Relaxed structures from a DFT study of C on Si's site near the interface of SiO2 on the polar faces of 4H-SiC (model 3)

They can include metastable forms and reference structures, such as a clean host or a free molecule. Learned potentials proposed many of the starting structures, and made any amorphous part.

A periodic cell (C92H8O62Si118, charge +1, net moment 1 μB), relaxed in HSE06:
280
Lattice="11.0972 0 0 -0.4268 11.089 0 -0.2774 0.1456 26.3739" pbc="T T T"
C 4.131 4.508 0.609
C 3.279 7.493 0.609
C 8.053 0.792 0.691
C 5.046 1.532 0.703
C 7.147 3.771 0.689
C 5.526 9.646 0.685
C 0.058 0.056 0.778
C 1.973 2.186 0.764
C 10.145 3.01 0.763
C 1.161 5.21 0.788
C 9.309 5.97 0.808
C 6.325 6.718 0.774
C 0.346 8.173 0.826
C 8.533 8.982 0.834
C 2.428 10.416 0.844
Si 3.732 2.766 1.228
Si 9.791 1.262 1.301
Si 6.754 2.033 1.313
Si 8.86 4.245 1.332
Si 5.859 4.99 1.305
Si 2.875 5.746 1.278
Si 5.02 7.947 1.307
Si 4.209 10.885 1.271
Si 0.738 3.483 1.38
Si -0.095 6.453 1.39
Si 8.042 7.209 1.36
Si 2.037 8.67 1.401
Si 10.248 9.45 1.435
Si 7.191 10.183 1.371
Si 1.65 0.549 1.633
C 3.744 2.785 3.149
C 9.757 1.267 3.239
C 6.747 2.024 3.206
C 8.868 4.236 3.229
C 5.873 4.992 3.198
C 2.888 5.74 3.194
C 8.031 7.222 3.246
C 5.013 7.947 3.207
C 7.179 10.159 3.245
C 4.195 10.885 3.18
C 0.757 3.47 3.289
C -0.089 6.453 3.276
C 2.034 8.692 3.309
C 10.2 9.437 3.324
C 1.662 0.555 3.429
Si 6.318 0.298 3.839
Si 3.401 1.068 3.842
Si 8.46 2.508 3.84
Si 5.458 3.267 3.811
Si 2.473 4.005 3.835
Si 7.59 5.479 3.84
Si 4.591 6.221 3.833
Si 10.577 4.724 3.877
Si 1.613 6.958 3.885
Si 9.741 7.697 3.889
Si 6.728 8.432 3.85
Si 3.752 9.18 3.864
Si 8.88 10.645 3.883
Si 0.351 1.74 3.958
Si 0.776 9.947 3.993
C 6.324 0.291 5.734
C 3.564 1.123 5.676
C 8.473 2.504 5.739
C 5.477 3.274 5.712
C 2.467 4.009 5.738
C 7.597 5.478 5.737
C 4.586 6.219 5.73
C 6.717 8.422 5.745
C 10.597 4.692 5.768
C 1.599 7.001 5.775
C 9.743 7.696 5.78
C 3.734 9.185 5.759
C 8.856 10.631 5.776
C 0.453 1.588 5.908
C 0.762 10.132 5.932
Si 6.737 2.019 6.347
Si 5.878 4.997 6.349
Si 9.691 1.244 6.411
Si 3.767 2.813 6.367
Si 0.792 3.461 6.416
Si 8.874 4.239 6.364
Si 2.882 5.745 6.379
Si -0.084 6.447 6.4
Si 8.011 7.202 6.373
Si 5.007 7.934 6.373
Si 2.034 8.729 6.44
Si 10.108 9.417 6.443
Si 7.145 10.133 6.377
Si 4.197 10.884 6.383
C 1.196 0.427 6.58
C 1.54 0.532 8.061
C 6.708 2.015 8.223
C 3.718 2.766 8.234
C 8.86 4.243 8.238
C 5.851 4.981 8.23
C 9.691 1.274 8.265
C 0.744 3.514 8.278
C 2.87 5.723 8.262
C -0.101 6.467 8.281
C 8.002 7.196 8.251
C 4.996 7.929 8.255
C 2.019 8.663 8.302
C 10.121 9.405 8.311
C 7.139 10.133 8.258
C 4.142 10.892 8.25
Si 7.142 3.75 8.832
Si 7.978 0.775 8.867
Si 4.989 1.535 8.86
Si 2.011 2.272 8.854
Si 10.127 3.003 8.878
Si 4.137 4.487 8.884
Si 1.172 5.239 8.918
Si 9.287 5.973 8.885
Si 6.294 6.706 8.867
Si 3.298 7.431 8.925
Si 8.415 8.901 8.932
Si 5.424 9.65 8.885
Si 2.425 10.394 8.854
Si 10.502 11.126 8.926
Si 0.313 8.182 8.953
C 7.985 0.763 10.728
C 4.979 1.532 10.733
C 10.129 2.988 10.744
C 7.146 3.751 10.688
C 6.301 6.711 10.738
C 10.972 0.062 10.817
C 2.022 2.264 10.769
C 4.126 4.485 10.768
C 1.163 5.237 10.806
C 9.303 5.98 10.762
C 3.282 7.431 10.824
C 8.436 8.899 10.832
C 5.421 9.646 10.759
C 2.422 10.418 10.756
C 0.318 8.203 10.858
Si 6.704 2.019 11.271
Si 8.862 4.243 11.304
Si 5.856 4.981 11.296
Si 1.589 0.557 11.422
Si 9.646 1.292 11.419
Si 3.74 2.77 11.443
Si 0.724 3.506 11.389
Si 8.006 7.151 11.438
Si 5.007 7.914 11.386
Si 7.133 10.133 11.384
Si 4.148 10.892 11.366
Si 2.857 5.7 11.473
Si -0.101 6.471 11.464
Si 2.032 8.701 11.473
Si 10.132 9.43 11.51
C 6.697 1.995 13.074
C 8.892 4.253 13.119
C 5.84 4.987 13.105
C 7.122 10.107 13.25
C 4.169 10.884 13.247
C 1.589 0.592 13.297
C 9.595 1.3 13.336
C 0.696 3.517 13.265
C 5.013 7.88 13.252
C 3.774 2.781 13.417
C 2.851 5.678 13.422
C -0.074 6.489 13.376
C 8.012 7.103 13.355
C 2.068 8.731 13.403
C 10.14 9.464 13.46
Si 6.306 0.332 13.757
Si 0.223 1.799 13.825
Si 8.263 2.654 13.842
Si 6.724 8.349 13.834
Si 3.343 1.026 13.897
Si 5.631 3.3 13.866
Si 10.498 4.76 13.878
Si 7.519 5.26 13.867
Si 4.619 6.138 13.855
Si 3.842 9.164 13.946
Si 2.373 3.914 14.019
Si 1.641 7.004 14.025
Si 9.7 7.684 14.004
Si 8.759 10.662 13.986
Si 0.795 9.999 14.053
C 7.142 3.726 15.082
O 6.437 0.559 15.368
O 0.076 1.877 15.432
O 3.407 0.847 15.515
O 10.186 4.827 15.503
O 4.851 5.929 15.459
H 9.684 7.665 15.485
O 6.692 8.249 15.454
O 2.037 3.635 15.643
O 4.221 9.152 15.57
O 8.44 10.679 15.614
O 1.78 7.223 15.654
O 1.006 10.255 15.691
H 7.144 3.718 16.166
Si 7.095 11.103 16.439
Si 1.002 2.655 16.499
Si 5.535 8.744 16.475
Si 2.39 0.175 16.58
Si 10.503 4.894 17.089
Si 4.7 6.041 17.058
Si 1.861 6.769 17.21
O 1.692 1.455 17.309
O 6.284 9.95 17.255
O 7.903 1.194 17.449
O 0.004 3.445 17.491
O 0.575 5.897 17.451
O 3.163 5.868 17.457
O 5.19 7.532 17.481
O 5.503 4.864 17.79
O 2.714 10.546 17.799
O 9.328 5.499 18.027
O 1.835 7.848 18.411
Si 7.61 1.663 18.947
O 7.046 3.175 18.981
Si 5.74 4.102 19.194
Si 9.634 6.28 19.445
O 10.526 7.65 19.423
Si 2.592 10.541 19.417
O 4.484 3.178 19.626
O 6.539 0.684 19.677
Si 0.926 8.222 19.715
O 9.004 1.592 19.766
O 1.173 9.832 19.827
O 3.845 9.626 19.905
O 8.188 6.703 20.003
O 3.078 0.947 20.053
O 6.014 5.216 20.327
O 10.418 5.186 20.362
O 5.879 7.865 20.51
Si 3.862 2.186 20.756
Si 6.787 6.558 20.78
Si 4.786 8.942 21.029
O 1.376 7.633 21.167
Si 6.292 0.604 21.287
Si 9.069 1.676 21.372
O 5.04 1.544 21.664
O 5.598 10.163 21.737
O 2.946 3.062 21.752
O 9.453 3.167 21.806
Si 10.372 4.485 21.814
O 10.132 0.644 22.007
O 7.618 1.236 21.969
O 3.821 8.152 22.046
O 2.81 5.715 22.103
Si 2.483 7.292 22.297
O 0.716 4.149 22.431
O 7.129 6.385 22.359
Si 2.315 4.264 22.618
O 9.649 5.524 22.796
O 8.784 9.632 23.291
Si 8.265 5.992 23.426
Si 9.52 11.064 23.455
O 2.04 7.611 23.865
O -0.111 11.053 24.133
O 2.72 4.2 24.205
O 8.687 7.268 24.305
Si 8.099 8.734 24.444
O 9.043 0.824 24.483
O 7.759 4.929 24.508
O 5.284 4.124 24.632
O 6.492 8.633 24.551
O 7.166 2.438 24.689
O 3.989 9.113 24.707
O 5.976 11.113 24.696
O 4.091 6.413 24.783
Si 3.924 4.829 25.109
Si 3.183 7.74 25.056
Si 7.612 0.998 25.205
Si 6.768 3.885 25.205
Si 5.413 9.677 25.204
Si 0.835 0.403 25.582
O 1.371 1.974 25.744
O 8.59 9.402 25.827
O 1.751 10.555 25.816
H 4.784 1.665 25.979
H 9.916 3.174 26.04
H 0.82 5.321 26.064
H 9.063 6.138 26.093
H 6.069 6.871 26.053
H 0.067 8.333 26.104

A periodic cell (C92H8O62Si118), relaxed in HSE06:
280
Lattice="11.0972 0 0 -0.4268 11.089 0 -0.2774 0.1456 26.3739" pbc="T T T"
C 4.112 4.491 0.629
C 3.266 7.486 0.61
C 8.034 0.79 0.696
C 5.025 1.526 0.728
C 7.13 3.766 0.694
C 5.501 9.649 0.706
C 0.035 0.053 0.763
C 1.953 2.181 0.764
C 10.128 3.011 0.755
C 1.148 5.214 0.775
C 9.292 5.968 0.808
C 6.307 6.711 0.783
C 0.33 8.172 0.819
C 8.512 8.981 0.84
C 2.407 10.412 0.845
Si 9.775 1.263 1.303
Si 6.736 2.028 1.329
Si 3.706 2.746 1.266
Si 8.845 4.243 1.337
Si 5.842 4.98 1.322
Si 2.859 5.74 1.287
Si 5.005 7.942 1.321
Si 4.177 10.888 1.31
Si 0.723 3.488 1.371
Si -0.11 6.453 1.389
Si 8.026 7.205 1.369
Si 2.022 8.664 1.4
Si 10.231 9.449 1.437
Si 7.173 10.184 1.388
Si 1.623 0.544 1.628
C 9.741 1.273 3.231
C 6.729 2.021 3.215
C 3.712 2.752 3.198
C 8.853 4.234 3.227
C 5.854 4.976 3.21
C 2.878 5.734 3.196
C 8.016 7.216 3.25
C 5.003 7.942 3.214
C 4.152 10.894 3.229
C 0.746 3.482 3.265
C -0.1 6.454 3.269
C 2.03 8.68 3.29
C 10.185 9.432 3.318
C 7.16 10.164 3.258
C 1.611 0.542 3.405
Si 8.446 2.505 3.848
Si 5.431 3.247 3.831
Si 2.456 4.004 3.847
Si 7.575 5.471 3.847
Si 4.58 6.215 3.843
Si 6.289 0.3 3.859
Si 3.303 1.038 3.934
Si 10.565 4.726 3.873
Si 1.604 6.954 3.883
Si 9.731 7.698 3.893
Si 6.719 8.431 3.86
Si 3.738 9.17 3.879
Si 8.874 10.651 3.891
Si 0.337 1.764 3.954
Si 0.773 9.925 3.991
C 6.261 0.3 5.747
C 8.471 2.497 5.741
C 5.425 3.225 5.726
C 2.463 4.015 5.744
C 7.581 5.469 5.74
C 4.586 6.215 5.735
C 6.72 8.426 5.748
C 10.587 4.705 5.762
C 1.602 6.989 5.771
C 9.746 7.71 5.778
C 3.74 9.171 5.767
C 8.852 10.644 5.776
C 3.128 0.991 5.853
C 0.469 1.642 5.865
C 0.805 10.106 5.89
C 1.607 0.551 6.416
Si 9.761 1.257 6.393
Si 6.733 2.012 6.352
Si 3.698 2.747 6.379
Si 0.785 3.466 6.395
Si 8.871 4.234 6.36
Si 5.857 4.972 6.351
Si 2.883 5.74 6.38
Si -0.087 6.455 6.393
Si 8.017 7.207 6.37
Si 5.013 7.934 6.376
Si 2.033 8.726 6.42
Si 10.167 9.457 6.421
Si 7.135 10.15 6.375
Si 4.114 10.898 6.394
C 1.608 0.553 8.08
C 6.725 2.017 8.229
C 3.736 2.775 8.247
C 8.874 4.246 8.236
C 5.862 4.982 8.232
C 8.017 7.202 8.248
C 9.716 1.278 8.256
C 0.764 3.514 8.271
C 2.883 5.728 8.264
C -0.088 6.472 8.277
C 5.01 7.932 8.258
C 2.035 8.675 8.296
C 10.144 9.418 8.299
C 7.153 10.139 8.256
C 4.164 10.891 8.263
Si 7.158 3.751 8.828
Si -0.088 0.062 8.873
Si 8.011 0.779 8.855
Si 5.005 1.537 8.861
Si 2.037 2.263 8.861
Si 10.149 3.001 8.866
Si 4.151 4.49 8.88
Si 1.183 5.238 8.908
Si 9.302 5.978 8.876
Si 6.31 6.711 8.861
Si 3.307 7.441 8.918
Si 0.33 8.195 8.937
Si 8.443 8.916 8.913
Si 5.443 9.656 8.879
Si 2.444 10.416 8.861
C 8.005 0.767 10.722
C 4.997 1.536 10.739
C 10.148 2.994 10.739
C 7.162 3.755 10.688
C 6.318 6.715 10.735
C -0.098 0.07 10.797
C 2.041 2.273 10.782
C 4.143 4.49 10.769
C 1.178 5.241 10.802
C 9.32 5.984 10.757
C 3.298 7.436 10.822
C 8.456 8.906 10.822
C 5.44 9.65 10.759
C 2.443 10.42 10.768
C 0.336 8.209 10.851
Si 6.724 2.021 11.265
Si 8.881 4.247 11.295
Si 5.873 4.985 11.29
Si 1.606 0.562 11.418
Si 9.673 1.292 11.4
Si 3.757 2.776 11.442
Si 0.741 3.511 11.385
Si 8.024 7.159 11.424
Si 5.023 7.919 11.378
Si 7.153 10.138 11.373
Si 4.165 10.895 11.365
Si 2.872 5.705 11.465
Si -0.085 6.478 11.452
Si 2.048 8.706 11.467
Si 10.154 9.444 11.489
C 6.717 1.999 13.072
C 8.91 4.258 13.114
C 5.857 4.991 13.103
C 5.03 7.884 13.249
C 7.14 10.112 13.245
C 1.607 0.597 13.299
C 9.614 1.304 13.327
C 0.713 3.523 13.266
C 8.03 7.109 13.347
C 4.188 10.888 13.25
C 3.794 2.786 13.423
C 2.866 5.683 13.421
C -0.058 6.495 13.369
C 2.084 8.734 13.405
C 10.157 9.471 13.451
Si 6.324 0.336 13.751
Si 0.24 1.803 13.818
Si 8.284 2.658 13.832
Si 4.635 6.142 13.847
Si 6.742 8.354 13.824
Si 3.36 1.029 13.895
Si 5.65 3.304 13.862
Si 10.516 4.766 13.869
Si 7.538 5.266 13.858
Si 3.859 9.167 13.941
Si 2.39 3.919 14.016
Si 1.654 7.008 14.018
Si 9.717 7.693 13.991
Si 0.809 10.003 14.045
Si 8.779 10.668 13.975
C 7.163 3.73 15.078
O 6.452 0.56 15.367
O 0.088 1.882 15.429
O 6.711 8.251 15.448
O 3.423 0.847 15.518
O 10.208 4.838 15.5
O 4.86 5.935 15.457
H 9.703 7.673 15.473
O 2.052 3.641 15.646
O 4.236 9.148 15.571
O 8.46 10.686 15.609
O 1.78 7.218 15.655
O 1.015 10.256 15.69
H 7.167 3.725 16.162
Si 7.112 11.103 16.43
Si 1.015 2.659 16.492
Si 5.555 8.743 16.467
Si 2.398 0.177 16.573
Si 10.518 4.895 17.085
Si 4.711 6.046 17.051
Si 1.867 6.772 17.209
O 1.703 1.458 17.308
O 6.304 9.948 17.251
O 7.912 1.19 17.452
O 0.015 3.445 17.489
O 0.588 5.894 17.47
O 3.176 5.882 17.463
O 5.214 7.532 17.479
O 5.504 4.86 17.785
O 2.714 10.546 17.8
O 9.337 5.495 18.023
O 1.836 7.853 18.411
Si 7.607 1.658 18.945
O 7.04 3.169 18.982
Si 5.735 4.099 19.189
Si 9.633 6.276 19.443
O 10.526 7.646 19.427
Si 2.586 10.54 19.414
O 4.478 3.178 19.625
O 6.533 0.681 19.675
Si 0.926 8.219 19.715
O 8.998 1.591 19.772
O 1.168 9.831 19.829
O 3.838 9.626 19.91
O 8.184 6.701 19.993
O 3.068 0.947 20.052
O 6.009 5.215 20.321
O 10.407 5.183 20.369
O 5.876 7.865 20.505
Si 3.852 2.186 20.753
Si 6.783 6.557 20.774
Si 4.782 8.939 21.029
O 1.379 7.63 21.167
Si 6.283 0.603 21.285
Si 9.059 1.673 21.379
O 5.028 1.54 21.66
O 5.594 10.161 21.735
O 2.935 3.061 21.75
O 9.447 3.162 21.812
Si 10.362 4.484 21.823
O 10.112 0.633 22.012
O 7.603 1.243 21.968
O 3.821 8.144 22.046
O 2.806 5.708 22.104
Si 2.482 7.286 22.302
O 0.708 4.151 22.434
O 7.122 6.381 22.351
Si 2.307 4.26 22.625
O 9.635 5.521 22.803
O 8.762 9.624 23.295
Si 8.246 5.986 23.431
Si 9.5 11.055 23.464
O 2.034 7.604 23.865
O -0.127 11.049 24.13
O 2.706 4.189 24.21
O 8.661 7.265 24.306
O 9.017 0.819 24.48
O 7.732 4.919 24.5
Si 8.072 8.732 24.453
O 5.263 4.11 24.639
O 6.467 8.631 24.563
O 7.148 2.431 24.689
O 3.974 9.101 24.712
O 5.953 11.108 24.703
O 4.072 6.395 24.79
Si 3.905 4.812 25.13
Si 3.172 7.728 25.07
Si 7.59 0.993 25.217
Si 6.748 3.875 25.215
Si 5.389 9.677 25.226
Si 0.821 0.4 25.583
O 1.363 1.97 25.737
O 8.564 9.402 25.831
O 1.742 10.556 25.811
H 4.75 1.654 26.004
H 9.894 3.175 26.032
H 0.814 5.339 26.051
H 9.044 6.135 26.093
H 6.049 6.858 26.063
H 0.05 8.335 26.097

A periodic cell (C92H8O62Si118, charge -1, net moment 1 μB), relaxed in HSE06:
280
Lattice="11.0972 0 0 -0.4268 11.089 0 -0.2774 0.1456 26.3739" pbc="T T T"
C 4.129 4.506 0.615
C 3.278 7.494 0.61
C 8.049 0.793 0.698
C 5.042 1.532 0.711
C 7.146 3.77 0.695
C 5.525 9.646 0.689
C 0.053 0.057 0.778
C 1.97 2.186 0.769
C 10.143 3.011 0.766
C 1.161 5.212 0.786
C 9.308 5.97 0.811
C 6.324 6.717 0.776
C 0.345 8.174 0.828
C 8.533 8.984 0.84
C 2.424 10.416 0.845
Si 9.791 1.264 1.321
Si 6.746 2.03 1.334
Si 3.726 2.76 1.255
Si 8.86 4.244 1.347
Si 5.858 4.99 1.322
Si 2.872 5.745 1.291
Si 5.022 7.947 1.321
Si 4.201 10.888 1.296
Si 0.738 3.484 1.39
Si -0.095 6.455 1.401
Si 8.042 7.209 1.371
Si 2.035 8.673 1.413
Si 7.19 10.184 1.388
Si 10.249 9.452 1.453
Si 1.648 0.55 1.651
C 9.756 1.27 3.243
C 6.742 2.024 3.214
C 3.737 2.78 3.157
C 8.866 4.236 3.234
C 5.872 4.988 3.204
C 2.89 5.741 3.195
C 8.031 7.221 3.248
C 5.016 7.946 3.21
C 4.188 10.884 3.187
C 0.756 3.475 3.282
C -0.089 6.454 3.277
C 2.038 8.689 3.302
C 10.203 9.435 3.327
C 7.179 10.162 3.251
C 1.656 0.554 3.429
Si 5.446 3.26 3.835
Si 2.474 4.001 3.846
Si 4.592 6.221 3.842
Si 6.307 0.297 3.863
Si 3.394 1.065 3.926
Si 8.455 2.504 3.857
Si 10.579 4.723 3.884
Si 7.589 5.478 3.85
Si 1.616 6.961 3.89
Si 9.742 7.7 3.902
Si 6.731 8.435 3.86
Si 3.752 9.185 3.875
Si 8.885 10.647 3.9
Si 0.358 1.745 3.985
Si 0.787 9.948 4.019
C 6.345 0.281 5.747
C 3.511 1.106 5.704
C 8.458 2.505 5.747
C 5.482 3.296 5.725
C 2.477 4.01 5.74
C 7.601 5.484 5.742
C 4.592 6.226 5.734
C 6.725 8.422 5.749
C 10.6 4.694 5.769
C 1.606 7.001 5.775
C 9.736 7.69 5.785
C 3.749 9.193 5.762
C 8.864 10.628 5.782
C 0.399 1.613 5.903
C 0.74 10.084 5.928
Si 6.729 2.021 6.34
Si 3.77 2.753 6.336
Si 5.883 4.998 6.347
Si 9.717 1.254 6.406
Si 0.799 3.438 6.394
Si 8.877 4.233 6.359
Si 2.885 5.738 6.372
Si -0.083 6.449 6.393
Si 8.018 7.204 6.37
Si 5.009 7.947 6.368
Si 2.033 8.752 6.418
Si 10.142 9.425 6.436
Si 7.162 10.141 6.375
Si 4.174 10.94 6.351
C 1.173 0.422 6.59
C 1.519 0.526 8.117
C 6.71 2.017 8.227
C 3.726 2.77 8.229
C 8.866 4.244 8.239
C 5.857 4.987 8.234
C 4.152 10.894 8.245
C 9.686 1.272 8.273
C 0.753 3.506 8.272
C 2.875 5.727 8.261
C -0.095 6.466 8.28
C 8.005 7.197 8.254
C 5.001 7.932 8.257
C 2.025 8.675 8.297
C 10.12 9.402 8.318
C 7.144 10.132 8.264
Si 4.986 1.535 8.844
Si 2.023 2.245 8.835
Si 7.146 3.749 8.823
Si 2.423 10.424 8.836
Si 7.985 0.776 8.858
Si 10.135 2.993 8.865
Si 4.14 4.48 8.865
Si 1.176 5.229 8.9
Si 9.292 5.974 8.874
Si 6.297 6.71 8.859
Si 3.296 7.441 8.908
Si 0.318 8.192 8.937
Si 8.424 8.906 8.922
Si 5.423 9.661 8.868
Si 10.531 11.134 8.911
C 7.982 0.763 10.73
C 4.98 1.533 10.733
C 10.132 2.986 10.744
C 7.148 3.751 10.688
C 6.303 6.712 10.737
C 2.024 2.263 10.773
C 4.128 4.485 10.763
C 1.164 5.235 10.8
C 9.306 5.979 10.76
C 3.283 7.433 10.82
C 8.435 8.898 10.835
C 5.422 9.648 10.757
C 2.423 10.419 10.759
C 10.534 11.147 10.831
C 0.321 8.205 10.857
Si 6.703 2.017 11.261
Si 8.867 4.241 11.293
Si 5.857 4.98 11.283
Si 1.583 0.554 11.411
Si 9.648 1.287 11.41
Si 3.739 2.769 11.426
Si 0.728 3.503 11.376
Si -0.097 6.473 11.448
Si 8.008 7.152 11.425
Si 5.008 7.917 11.372
Si 7.133 10.134 11.373
Si 4.146 10.893 11.353
Si 2.859 5.7 11.454
Si 2.033 8.705 11.458
Si 10.132 9.433 11.501
C 6.698 1.996 13.071
C 8.894 4.254 13.116
C 5.84 4.987 13.099
C 5.014 7.881 13.248
C 7.122 10.108 13.249
C 4.171 10.885 13.246
C 1.59 0.591 13.299
C 9.593 1.302 13.34
C 0.698 3.516 13.264
C 3.776 2.782 13.417
C 2.852 5.679 13.418
C -0.073 6.489 13.371
C 8.013 7.103 13.352
C 2.069 8.73 13.404
C 10.14 9.461 13.466
Si 6.306 0.334 13.748
Si 0.224 1.798 13.816
Si 8.264 2.654 13.834
Si 4.62 6.139 13.84
Si 6.726 8.35 13.822
Si 3.344 1.026 13.887
Si 5.63 3.301 13.856
Si 10.503 4.76 13.865
Si 7.52 5.262 13.856
Si 3.842 9.165 13.935
Si 2.376 3.914 14.008
Si 1.641 7.003 14.012
Si 9.701 7.682 13.997
Si 0.794 9.998 14.045
Si 8.761 10.662 13.978
C 7.142 3.728 15.077
O 6.433 0.557 15.367
O 0.081 1.875 15.431
O 6.695 8.25 15.449
O 3.411 0.85 15.514
O 10.203 4.831 15.502
O 4.846 5.935 15.454
H 9.685 7.65 15.48
O 2.041 3.64 15.645
O 4.218 9.146 15.57
O 8.442 10.679 15.616
O 1.771 7.21 15.654
O 1.008 10.251 15.694
H 7.145 3.721 16.161
Si 7.093 11.1 16.427
Si 1.008 2.655 16.488
Si 5.537 8.743 16.462
Si 2.391 0.177 16.568
Si 4.703 6.045 17.046
Si 10.514 4.891 17.082
Si 1.862 6.767 17.205
O 1.697 1.456 17.309
O 6.284 9.948 17.252
O 7.898 1.187 17.452
O 0.011 3.442 17.491
O 0.584 5.889 17.477
O 3.17 5.876 17.467
O 5.2 7.531 17.478
O 5.502 4.863 17.783
O 2.715 10.551 17.796
O 9.336 5.494 18.025
O 1.835 7.851 18.408
Si 7.606 1.659 18.945
O 7.045 3.173 18.983
Si 5.739 4.103 19.185
Si 9.642 6.275 19.441
O 10.53 7.649 19.427
Si 2.593 10.542 19.409
O 4.485 3.178 19.623
O 6.529 0.688 19.678
Si 0.932 8.22 19.714
O 8.999 1.584 19.769
O 1.176 9.832 19.825
O 3.847 9.628 19.903
O 8.193 6.698 19.998
O 3.076 0.947 20.051
O 6.013 5.22 20.316
O 10.424 5.184 20.363
O 5.889 7.869 20.506
Si 3.857 2.189 20.753
Si 6.791 6.557 20.778
Si 4.789 8.941 21.025
O 1.383 7.636 21.167
Si 6.287 0.609 21.289
Si 9.067 1.672 21.377
O 5.031 1.544 21.663
O 2.939 3.068 21.742
O 5.597 10.166 21.731
O 9.458 3.164 21.797
Si 10.373 4.486 21.818
O 10.12 0.636 22.012
O 7.608 1.249 21.964
O 3.826 8.145 22.034
O 2.805 5.715 22.098
Si 2.486 7.292 22.306
O 0.717 4.151 22.434
O 7.128 6.373 22.352
Si 2.317 4.266 22.627
O 9.642 5.526 22.788
O 8.783 9.63 23.294
Si 8.258 5.985 23.432
Si 9.514 11.064 23.473
O 2.041 7.619 23.863
O -0.116 11.064 24.139
O 2.729 4.194 24.203
O 8.676 7.269 24.294
O 9.024 0.832 24.474
O 7.759 4.911 24.497
O 6.483 8.633 24.539
Si 8.089 8.736 24.452
O 5.287 4.137 24.629
O 7.148 2.432 24.689
O 3.99 9.107 24.7
O 5.975 11.107 24.692
O 4.076 6.409 24.771
Si 3.925 4.828 25.129
Si 3.181 7.741 25.075
Si 7.601 0.998 25.224
Si 6.763 3.879 25.222
Si 5.409 9.676 25.22
Si 0.831 0.405 25.601
O 1.37 1.975 25.742
O 8.578 9.403 25.826
O 1.749 10.556 25.812
H 4.776 1.663 25.988
H 9.911 3.172 26.044
H 0.821 5.329 26.063
H 9.065 6.133 26.097
H 6.068 6.867 26.056
H 0.065 8.338 26.106
